Simulation summary

compound, space group, theory, result
Mg4VO5, #87, GW (G₀W₀@r2SCAN), computed bandgap energy 3.6 eV
ScZrZn17, #160, r²SCAN, absorption cross section per unit volume of a small sphere in water from 400 to 700 nm 8.9 μm²/μm³; absorption cross section per unit volume of a small sphere in water from 700 to 1350 nm 4.4 μm²/μm³
Rb3PaPu2S6, #12, r2SCAN+rVV10, nearest-neighbour Pa–S distance 2.77 angstrom; nearest-neighbour Pu–S distance 2.85 angstrom; nearest-neighbour Rb–S distance 3.30 angstrom
Cr3Ti4(PO4)6, #2, r2SCAN+U shifted to the HSE06 gap, refractive index at 57° from [001] at a wavelength of 589 nm 1.79; refractive index n at 29° from [100] (λ = 589 nm) 1.82; refractive index at 589 nm in a direction 39° from the b axis 1.84
Hf4C3, #166, r²SCAN, ħω_p 3.12 eV; Fermi-surface rms average of vF 3.77 ×10⁵ m/s; bulk resistivity × electron mean free path 21.2 ×10⁻¹⁶ Ω m²; lowest Drude plasma frequency 2.41 eV; maximum plasma frequency 3.42 eV; ρ0λ along the best axis 17.5 ×10⁻¹⁶ Ω m²
CoP3O9, #56, r2SCAN+U, computed bandgap energy 1.9 eV
LaNiAs2, #129, r²SCAN, average La Bader charge 1.56 e; average Ni Bader charge -0.02 e; average As Bader charge -0.77 e
La4AgGa3, P4/mmm, r²SCAN, Fermi-level density of states 0.69 per eV per atom